Computed values

- bixbyite indium(III) oxide, Zn replacing In, site In (C2), neutral defect, 1 unpaired electron, N_def = 1×10²⁰/cm³: r²SCAN + T-matrix and Boltzmann transport (remark: this method missed its lab check; leaves out scattering by the defect's spin or reorientation; the change in the bonds probably reaches beyond the atoms calculated; sensitive to a small gap between the defect's levels) lattice thermal conductivity at 300 K (free paths limited by boundaries to 20 nm) 3.58 W/(m K), lattice thermal conductivity at 300 K (free paths limited by boundaries to 100 nm) 5.91 W/(m K), lattice thermal conductivity at 300 K (free paths limited by boundaries to 1000 nm) 9.93 W/(m K)
- hexagonal germania, complex formed by P replacing Ge and Y replacing Ge, charge +1, spin 1/2, about C1 symmetry, nucleus: Ge with 4 O at 1.74 Å, 4.42 Å from the atom with the most spin: hybrid DFT (HSE06) (remark: a lower, rearranged state exists) quadrupole coupling eQVzz/h of ⁷³Ge 8.01 MHz, field-gradient asymmetry η 0.60, net spin on the atom (in its Voronoi cell) 0.000 electrons